Simulation summary

Formula & Space group & System & Method & Remark & Result \\
\hline
CH₃Cl* → CH₃* + Cl* on W(110) & - & - & harmonic transition-state theory on optB88-vdW//rev-vdW-DF2 & the same calculation in rev-vdW-DF2 missed its lab check on barriers; a structure isn't fully relaxed & log10 of the rate constant of the forward reaction in s⁻¹ at 200 °C 10.2; log10 of the rate constant of the forward reaction in s⁻¹ at 300 °C 10.7; log10 of the rate constant of the forward reaction in s⁻¹ at 400 °C 11.1; log10 of the backward rate constant in site⁻¹ s⁻¹ at 300 °C and unit coverages -8.7; common logarithm of the reaction probability per molecule striking the surface from the gas at 300 °C 0.0 \\
Mo(NH₃)Cl₃* dissociation to Mo(NH₂)Cl₃* and H* on the Mo/N termination of β-Mo₂N(001) & - & - & RPBE//rev-vdW-DF2 & this method puts whole depositions too far uphill & ΔE_rxn (species adsorbed separately) -0.53 eV \\
α-Al2O3 & R-3c & Cl on O's site next to a vacancy of Al, charge +1, spin 1/2, about C1 symmetry, nucleus: Cl with 1 O at 1.67 Å and 2 Al at 2.55 to 2.57 Å, part of the defect, 2.26 Å from the atom with the most spin & r2SCAN on HSE06 geometries & the ground state is unsure; the isotropic part lacks core polarization; in a test radical the isotropic part was over 25% off the all-electron value & isotropic part of the ³⁵Cl hyperfine interaction 92.6 MHz; axial part b of the chlorine-35 hyperfine interaction (where A∥ = a + 2b) 39.4 MHz \\
HF-induced scission of the Si–O linkage of Si(OH)₃-OH in the aqueous phase & - & associative pathway, 3 additional explicit waters, etchant concentration 1 mol/L & DLPNO-CCSD(T)/CBS//B3LYP-D4 plus ωB97M-V/SMD solvation & this method missed its lab check & free energy of activation ΔG_act (25 °C, max. rise from reactants or any prior minimum) 72.3 kJ mol⁻¹; log10(k_Eyring/s⁻¹) per bond at 25 °C with 1 mol/L etchant 0.1 \\